Within r2SCAN meta-GGA, LaCo₂Pt₂Si (space group Cmmm) (remark: doubtful: it includes the strain energy of another functional's geometry) is found to have a mixing energy relative to LaPt₄Si and LaCo₄Si in the Cmmm structure of -122.1 meV/atom.
Ca₃Au₄Zn₂In₂ (space group P3̄m1) was studied in HSE06 hybrid DFT, where its density of states within about 0.4 eV of the Fermi energy equals 0.384 states/eV per atom.
Within DFT-LDA, the point defect v_Br⁰ (site 2 of 3) in molybdenum tetrabromide (MoBr₄) (space group C2/m) (30-atom supercell) (remark: doubtful: the moment doesn't fit the electron count, so bands are partly filled on this k-mesh) is found to have a M_tot per cell of 2.256 Bohr magnetons and a largest local spin magnetic moment μ_spin of 0.386 Bohr magnetons.
Within OFR2, the point defect Bi_Sb (4-fold site) in Sr₂Pd₄PSb₃ (space group P4̄m2) (substitution level 1/12) is found to have a density of states within about 0.4 eV of the Fermi energy of 0.483 states/eV per atom.
Within HSE06 hybrid DFT, CsPbInBr₆ (space group P312) is found to have a calculated band gap E_g of 3.56 eV.
TiNiSi-type YPdAl(001) (t_film = 7.7 Å) was studied in PET-OMat-S (machine-learned potential), where its surface energy equals 1.26 J m⁻².
hexagonal boron nitride was studied in r2SCANh, where its calculated band gap E_g equals 5.52 eV. In experiments on BN (P63/mmc), the band gap is 5.97 eV (hexagonal, bulk).
The (110) surface of YScInAl (space group F-43m) (7.5 Å film) was studied in GGA-PBEsol, where its surface energy equals 1.20 J m⁻².
Within r2SCAN+D4, Al₂SiS(110) (space group I4̄2d) (t_film = 15.7 Å) is found to have an electron affinity of 4.38 eV.
Within vdW-DF-C09, the point defect Al_Si (next to 1 Ir, 7 Nb and 1 Si) in Nb₂IrSi₂ (space group C2/m) (substitution level 1/12) is found to have a density of states within about 0.4 eV of the Fermi energy of 0.486 states/eV per atom.
Ba₂Mg₄SbAsBi₂ (space group Cm) was studied in GGA-PBEsol, where its E_f equals -0.74 eV per atom.
The point defect Bᵢ⁰ in stillwellite-type BaBAsO₅ (24-atom supercell) was studied in r2SCAN meta-GGA, where its M_tot per cell equals 1 Bohr magnetons and its largest local spin magnetic moment μ_spin equals 0.157 Bohr magnetons.
The point defect Ni_Zr⁰ in ZrCrNi₄ (space group F4̄3m) (24-atom supercell) was studied in GGA-PBEsol (remark: not the ground state), where its density of states within about 0.4 eV of the Fermi energy equals 1.267 states/eV per atom, its spin polarisation in the vicinity of the Fermi level equals 10.93 %, its M_tot per cell equals 18.54 Bohr magnetons and its largest local spin magnetic moment μ_spin equals 3.042 Bohr magnetons.
SrMgPt₂Zn(100) (space group I4̄m2) (t_film = 8.3 Å) was studied in PET-MAD-S 1.6 (machine-learned potential), where its surface energy equals 1.09 J m⁻².
Within WC, the point defect Ge_Sn (site 1 of 2) in BaSrSn₂Se₄ (space group P2/m) (substitution level 1/8) (remark: doubtful: it includes the strain energy of another functional's geometry) is found to have a substitution energy E_sub of 0.86 eV.
Within GGA-PBEsol, Sn₂Ge₄Te₅S (space group Pm) (remark: doubtful: the gap is so narrow that the bands may be crossed or inverted) is found to have a calculated band gap E_g of 0.12 eV.